Calculated properties

| formula | symmetry | case | theory | remark | result |
|---|---|---|---|---|---|
| TaSi4C5 | P3m1 | Bi substituting for Ta, 1 in 4 | HSE03 | - | density of states within about 0.4 eV of the Fermi level 0.135 states/eV per atom |
| ordered GaTe0.25Se0.75 | Pmn21 | Ge dopant on a Ga site (site 3 of 4), 1 of 16 replaced | HSE06+D3(BJ) | doubtful | net spin moment of the cell 0.000 μB; largest spin moment on one atom 0.000 μB |
| Cu2Al5 | I4/mmm | - | HSE06 | - | density of states within about 0.2 eV of the Fermi level 0.316 states/eV per atom |
| HfZrVS6 | P312 | sheet, 1 layer | HSE06+D3(BJ) | doubtful: it includes the strain energy of another functional's geometry | energy of formation -1.42 eV per atom |